DFT results

Compound	Symmetry	Case	Method	Remark	Result
α-cristobalite SiO2(101) with 4.9 single silanols per nm²	-	band of the O-H stretch of OH bonded to Hf and Si (one mode per cell) at the reacting site before the step Hf-O-H* + ZnEt2 → Hf-O-ZnEt* + C2H6 (earlier: HfCl4 binds at O-H and loses Cl as HCl, then H2O replaces the grafted group's Cl with OH, releasing HCl (three times)), 1.6 nm² cell	r2SCAN+rVV10	such values missed their lab check in r2SCAN+rVV10	harmonic vibrational frequency 3693 cm^-1; Morse-estimated fundamental ν01 3501 cm^-1; harmonic frequency of the deuterated isotopologue (D replacing H) 2688 cm^-1
hydroxylated (0001) surface of α-Al2O3 at a bridging OH coverage of 15.3 nm⁻²	-	band of the Ru-C stretch of CH bonded to two C and Ru (mixed with the skeletal bend at CH bonded to two C and Ru; the higher in wavenumber of 2 such; one mode per cell) at the reacting site after the step Ru(chd)(CO)3 → Ru(chd)(CO)2* + CO (chd = 1,3-cyclohexadiene), A_cell = 1.4 nm²	DFT (PBEsol)	such values missed their lab check in r2SCAN+rVV10; the product may have lower forms; less sure, as it couples to atoms that were held	harmonic vibrational frequency 432 cm^-1
θ-TaN(0001), with a full layer of NH in the places of the next N	-	band of the antisymmetric Ta-N stretch of NH bonded to three Ta (the lower in wavenumber of 2 such; 17 modes per cell), A_cell = 0.9 nm²	rev-vdW-DF2	such values missed their lab check in r2SCAN+rVV10; an idealized termination; less sure, as it couples to atoms that were held	intensity-weighted band centre (harmonic) 446 cm^-1
HfO2(-111) (monoclinic, hydroxylated, terminal OH 2.3/nm², bridging OH 2.3/nm²)	-	band of the O-H stretch of OH bonded to Hf (one mode per cell) at the reacting site after the step O-H* + O-Hf(OH)3* → (O)2Hf(OH)2* + H2O (earlier: HfCl4 binds at O-H and loses Cl as HCl, then H2O replaces the grafted group's Cl with OH, releasing HCl (three times)), A_cell = 1.3 nm²	rev-vdW-DF2	such values missed their lab check in r2SCAN+rVV10; the product may have lower forms	harmonic vibrational frequency 3798 cm^-1
bare a-InGaZnO4 (amorphous InGaZnO4) surface	-	band of the rock of CH3 bonded to Al (the higher in wavenumber of 2 such; one mode per cell) at the reacting site after the step AlMe2* → AlMe* + Me* (earlier: AlMe3 monomer dissociates at its bond to Me), A_cell = 1.2 nm²	DFT (PBEsol)	such values missed their lab check in r2SCAN+rVV10; one small patch, and a learned potential made the glass; the product may have lower forms	harmonic vibrational frequency 682 cm^-1
Ir(111), with a quarter layer of O in fcc hollows (2×2)	-	band of the antisymmetric Ru-C stretch of CH bonded to two C and Ru (mixed with the skeletal bend at C bonded to three C and Ru; skeletal bend at CH bonded to two C and Ru; the lower in wavenumber of 2 such; one mode per cell) at the reacting site after the step Ru(EtCp)2 → C14H17Ru* + H* (Ru(EtCp)2 dissociates at a C-H bond of an ethyl's CH3), A_cell = 1.0 nm²	r2SCAN+rVV10	such values missed their lab check in r2SCAN+rVV10; the product may have lower forms	harmonic vibrational frequency 403 cm^-1; harmonic frequency of the deuterated isotopologue (D replacing H) 368 cm^-1
B4 ZnO	-	pair made of substitutional N on the O site and substitutional Si on the Zn site, charge +1, Cs symmetry, local vibrational mode: the highest of 10, shared by the defect's N and Si	PBEsol at r2SCAN's lattice	its lab check passed, but had no case like this	harmonic frequency 899 cm^-1
adsorbate-free Ru(0001)	-	gain peak (mostly the antisymmetric N-C stretch of CH3 bonded to N) in the infrared difference spectrum (after less before, reacting groups only, field normal to the surface, 20 cm-1 line width) of the step Ta(NMe2)5 → Ta(NMe2)4* + NMe2*, A_cell = 1.0 nm²	r2SCAN+rVV10	such values missed their lab check in r2SCAN+rVV10; the product may have lower forms	harmonic vibrational frequency 1151 cm^-1
adsorbate-free Mo(110)	-	band of the W-F stretch of F bonded to W (one mode per cell) at the reacting site after the step WF4* → WF3* + F* (earlier: WF6 dissociates at its bond to F, then the fragment gives F to the face), A_cell = 1.1 nm²	r2SCAN+rVV10	such values missed their lab check in r2SCAN+rVV10; the product may have lower forms	harmonic vibrational frequency 622 cm^-1
H-saturated Si(100)-2×1 (two H per dimer, one on each Si)	-	band of the antisymmetric C-H stretch of CH3 bonded to N (the lower in wavenumber of 2 such; 2 modes per cell) at the reacting site after the step Si-H* + Mo(NtBu)2(NMe2)2 → Si-Mo(NtBu)2(NMe2)* + HNMe2, A_cell = 1.2 nm²	rev-vdW-DF2	the product may have lower forms	intensity-weighted band centre (harmonic) 2929 cm^-1
adsorbate-free Rh(111)	-	band of the rock of NH2 bonded to N and Rh (mixed with the twist of NH2 bonded to N and Rh; bend of NH bonded to N and two Rh; one mode per cell) at the reacting site after the step N2H4 → NHNH2* + H* (N2H4 dissociates at a bond to H), A_cell = 1.0 nm²	DFT (PBEsol)	such values missed their lab check in r2SCAN+rVV10; the product may have lower forms	harmonic vibrational frequency 609 cm^-1
cubic GaAs	-	pair made of substitutional Mg on the Ga site and a H interstitial, charge 0, Cs symmetry, local vibrational mode: the 3rd highest of 5, shared by the defect's Mg and H	r2SCAN meta-GGA	the cell may be too small	harmonic frequency 401 cm^-1; harmonic frequency calculated in the 64-atom host supercell with one k-point 418 cm^-1; harmonic vibrational frequency of the deuterated defect (H → D) 385 cm^-1; vibrational frequency in the harmonic approximation with magnesium-26 rather than magnesium-24 in the defect center 393 cm^-1
H-saturated Ge(100)-2×1 (two H per dimer, one on each Ge)	-	gain peak (mostly the N-C stretch of CH2 bonded to C and N; the lower in wavenumber of 2 such) in the infrared difference spectrum (after less before, reacting groups only, field normal to the surface, 20 cm-1 line width) of the step Ge-H* + Hf(NEtMe)4 → Ge-Hf(NEtMe)3* + HNEtMe, A_cell = 1.3 nm²	r2SCAN+rVV10	the product may have lower forms	harmonic vibrational frequency 1175 cm^-1
monoclinic Ga2O3	-	pair made of substitutional Al on the Ga site and the O self-interstitial, charge +1, at a 6-fold site of Ga and a 3-fold site of O, C1 symmetry, local vibrational mode: the only one, mainly a stretch of O-O	HSE06 at r2SCAN's lattice	its lab check passed, but had no case like this	harmonic frequency 1338 cm^-1
La2O3(0001) (hexagonal, hydroxylated, 10.0 OH/nm²)	-	band of the rock of CH3 bonded to Si (the higher in wavenumber of 2 such; 3 modes per cell) at the reacting site after the step O-H* + SiMe3(NMe2) → O-SiMe3* + HNMe2, A_cell = 1.2 nm²	r2SCAN+rVV10	such values missed their lab check in r2SCAN+rVV10; one of several forms of this termination; the product may have lower forms	intensity-weighted band centre (harmonic) 834 cm^-1; harmonic frequency of the deuterated isotopologue (D replacing H) 720 cm^-1
(0001)-oriented β-Si3N4 with 6.0 OH and 6.0 NH surface species per nm²	-	band of the symmetric Hf-N stretch of N bonded to two C and Hf (mixed with the rock of CH3 bonded to N; symmetric N-C stretch of CH3 bonded to N; one mode per cell) at the reacting site after the step O-H* + Hf(NMe2)4 → O-Hf(NMe2)3* + HNMe2, A_cell = 1.5 nm²	r2SCAN+rVV10	such values missed their lab check in r2SCAN+rVV10; the product may have lower forms; less sure, as it couples to atoms that were held	harmonic vibrational frequency 537 cm^-1; harmonic frequency of the deuterated isotopologue (D replacing H) 476 cm^-1
wurtzite GaN	P63mc	Li on Ga's site next to Mg on Ga's site, charge -1, C1 but nearly Cs symmetry, local vibrational mode: the highest of 5, mostly of atoms other than the defect's Li, in a phonon gap	PBEsol at r2SCAN's lattice	its lab check passed, but had no case like this	harmonic frequency 461 cm^-1
monoclinic ZrO2	P2_1/c	substitutional Si on the Zr site, charge -1, C1 symmetry, local vibrational mode: the 2nd highest of 2, mainly a stretch of O-Si	RPBE at r2SCAN's lattice	its lab check passed, but had no case like this; may lie within the host's longitudinal optical band	harmonic frequency 794 cm^-1
zinc blende GaSb	F-43m	pair made of substitutional Be on the Ga site and a H interstitial, charge 0, C3v symmetry, local vibrational mode: the 3rd highest of 4	r2SCAN meta-GGA	less sure, as it changed much with one k-point	harmonic frequency 369 cm^-1
4H-SiC	-	pair made of a C-on-Si antisite and substitutional Mg on the Si site, 4H polytype, charge -2, C1 symmetry, local vibrational mode: the highest of 4, mostly of atoms other than the defect's C, in a phonon gap	PBEsol at r2SCAN's lattice	its lab check passed, but had no case like this	harmonic frequency 713 cm^-1
tungstenite (WS2)	P6_3/mmc	pair made of substitutional Cl on the S site and a H interstitial, 2H polytype, at the measured lattice, charge 0, Cs symmetry, local vibrational mode: the highest of 6, mainly a stretch of W-H	HSE06 hybrid DFT	-	harmonic frequency 2371 cm^-1